First-principles data

- 3C-SiC (F-43m), Fe on Si's site, 3C polytype, charge 0, spin 2, about C3v symmetry, nucleus: Si with 4 C at 1.88 to 1.90 Å, 3.09 Å from the atom with the most spin, mean of 3 alike: DFT-HSE06 (remark: may be spin-contaminated; the isotropic part lacks core polarization) principal ²⁹Si hyperfine value (smallest in size) -7.92 MHz, principal ²⁹Si hyperfine value (middle in size) -8.41 MHz, principal ²⁹Si hyperfine value (largest in size) -10.3 MHz
- beta-Si$_3$N$_4$, Hf$_{\mathrm{Si}}$–Si$_{\mathrm{N}}$ complex, charge -2, spin 1/2, on the N site with 3 Si at a mean 1.74 Å, about C1 symmetry, nucleus: Si with 3 N at 1.75 to 1.87 Å and 1 Si at 2.46 Å, 2.46 Å from the atom with the most spin: DFT-HSE06 (remark: the isotropic part lacks core polarization) principal ²⁹Si hyperfine value (smallest in size) 6.78 MHz, principal ²⁹Si hyperfine value (middle in size) 9.17 MHz, principal ²⁹Si hyperfine value (largest in size) 10.2 MHz
- diamond cubic Si (Fd-3m), Au on Si's site next to Se on Si's site, charge +1, spin 1, about C3v symmetry, nucleus: Si with 3 Si at 2.33 to 2.34 Å and 1 Au at 2.40 Å, 2.4 Å from the atom with the most spin, mean of 3 alike: DFT-HSE06 (remark: the ground state is unsure; the isotropic part lacks core polarization) principal ²⁹Si hyperfine value (smallest in size) -30.4 MHz, principal ²⁹Si hyperfine value (middle in size) -30.6 MHz, principal ²⁹Si hyperfine value (largest in size) -77.2 MHz